Computed values

monoclinic Dy2 Na3 Se6 Sm1 [C2/m, #12]
functional: r²SCAN+rVV10
ΔE(VB1–VB2): 0.00 eV

monoclinic calcium stannate [P2<sub>1</sub>/c, #14]
functional: r2SCAN
ΔE(VB1–VB2): 0.00 eV

rhombohedral Br8 Cs3 Pb1 Tl3 [R-3m, #166]
functional: r²SCAN+rVV10
ΔE(VB1–VB2): 0.01 eV

triclinic C<sub>15</sub>H<sub>23</sub>NO<sub>5</sub> [P1, #1]
functional: r²SCAN+rVV10
ΔE(VB1–VB2): 0.80 eV

KBaScCl6 [P-31c]
functional: r²SCAN+rVV10
ΔE(VB1–VB2): 0.00 eV

monoclinic Ac2 Bi1 Rb3 Se6 [C2/m, #12]
functional: r²SCAN+rVV10
ΔE(VB1–VB2): 0.01 eV

triclinic C<sub>10</sub>H<sub>5</sub>ClO<sub>3</sub> [P-1, #2]
functional: r²SCAN+rVV10
ΔE(VB1–VB2): 0.01 eV

trigonal As6 Be2 Ca3 O20 Si2 Ti1 [P-3c1, #165]
functional: r2SCAN
ΔE(VB1–VB2): 0.21 eV

Zr2ON2 [Cc]
functional: r2SCAN
ΔE(VB1–VB2): 0.33 eV

tetragonal Ac1 H1 Li1 P1 [P4/nmm, #129]
functional: r2SCAN
ΔE(VB1–VB2): 0.00 eV

tetragonal Ag1 Ba2 Na1 O4 [P4/mmm, #123]
functional: r2SCAN
ΔE(VB1–VB2): 0.09 eV

orthorhombic C<sub>5</sub>H<sub>6</sub>OS<sub>2</sub> [Pna2<sub>1</sub>, #33]
functional: r²SCAN+rVV10
ΔE(VB1–VB2): 0.00 eV

trigonal O6 Pb1 Pd1 Te1 [P-31c, #163]
functional: r2SCAN
ΔE(VB1–VB2): 0.18 eV

orthorhombic As1 Ba2 In1 S5 [Cmc2<sub>1</sub>, #36]
functional: r²SCAN+rVV10
ΔE(VB1–VB2): 0.30 eV

NaTl3(SeO3)2 [P-3m1]
functional: r2SCAN
ΔE(VB1–VB2): 0.00 eV

BiAl2BO6 [C2/c]
functional: r2SCAN
ΔE(VB1–VB2): 0.20 eV